First-principles data

formula	symmetry	case	method	result
Mg2PtAg3O6	-	(010) film, about 14 Å thick ({11-20} on the underlying hexagonal axes), with Sr for the outermost Mg	DFT (r2SCAN)	work function Φ 3.0 eV
Heusler Co2MnGa	No. 225	In_Mn, site fraction 1/8	DFT-PBEsol	density of states within about 0.4 eV of the Fermi energy 0.713 states/eV per atom; near-EF spin polarization 50.39 %; total spin moment ms of the cell 28.64 μB; maximum local spin moment 2.758 μB
Ti2NbAl9(001) slab	No. 71	thickness t = 11.5 Å	hybrid DFT (HSE06)	density of states within about 0.2 eV of the Fermi energy 0.424 states/eV per atom
Na2BaSiSe4	No. 121	neutral Se_Si, supercell of 32 atoms	GW (G₀W₀@PBE)	calculated largest spacing between adjacent energy levels near the Fermi level 2.129 eV; calculated E_LUMO − E_HOMO 2.129 eV